Simulation summary

- a-In-Ga-O (cation ratio In:Ga = 1:5), Ga atom (bonded to 5 O; 3.79 Å from the defect) at interstitial H (charge -1; as a hydroxyl; nearest metals Ga at 2.6 Å, Ga at 2.6 Å, Ga at 2.8 Å, Ga at 2.8 Å and In at 3.0 Å): DFT (r2SCAN) (remark: such values missed their lab check; a learned potential made the glass; the structure isn't a minimum in HSE06; metals trap two of the electrons, and in HSE06 such forms are almost never as stable as charge +1; includes a lasting rearrangement of the glass) ⁷¹Ga NMR quadrupolar coupling parameter C_Q 26.5 MHz, electric field gradient asymmetry parameter 0.68